Computed values

- Nb/1T-ZrS2 monolayer (single adatom): r²SCAN+rVV10 shortest interatomic distance to S at the equilibrium adsorption site (lowest in energy) 2.36 Å, adatom height at the lowest-energy site, relative to the outermost atom of the clean surface 0.85 Å, QTAIM (Bader) charge at the minimum-energy site 1.10 e, unsigned Hirshfeld spin moment of the adatom in its ground-state adsorption site 0.57 μB